First-principles data

CuNa<sub>4</sub>RbO<sub>2</sub>Se [#123] was studied in GGA-PBEsol, where its hole mass (harmonic mean over directions) equals 1.503 m_e, its shear modulus (Hill average) equals 15.80 GPa, its Young's modulus (Hill average) equals 40.99 GPa, its elastic constant C11 equals 56.75 GPa and its elastic constant C12 equals 22.05 GPa.